Calculated properties

the reaction CH3OH* → CH3O* + H* on Ru(10-15) precovered with 1.2 dmbd per nm², 1.69 nm² cell, dmbd: 2,3-dimethylbutadiene / RPBE//rev-vdW-DF2 (remark: any barrier to entering the layer is left out) / apparent activation energy relative to the gas-phase reactant: 0.32 eV
reaction Ni(CH2CHCH2)(Cp)* → Ni(Cp)* + CH2CHCH2* on Si-terminated NiSi2(111) precovered with 5.2 I per nm², lateral cell area: 1.15 nm² / RPBE//rev-vdW-DF2 (remark: any barrier to entering the layer is left out) / apparent activation energy relative to the gas-phase reactant: 1.11 eV